Simulation summary

When Rb₂MnH₆ (Fm3̄m, cubic) is calculated with r²SCAN+rVV10, the modulus of elasticity in shear is 8 GPa and the modulus of elasticity is 20 GPa.
When CaAs (P6̄2m, hexagonal) is calculated with r²SCAN+rVV10, the modulus of elasticity in shear is 33 GPa and the modulus of elasticity is 82 GPa.
When Sc₄AgZn₃ (P4/mmm, tetragonal) is calculated with r2SCAN, the modulus of elasticity in shear is 45 GPa and the modulus of elasticity is 114 GPa.
When Pd₃CuGa₄ (R3, rhombohedral) is calculated with r2SCAN, the modulus of elasticity in shear is 56 GPa and the modulus of elasticity is 149 GPa.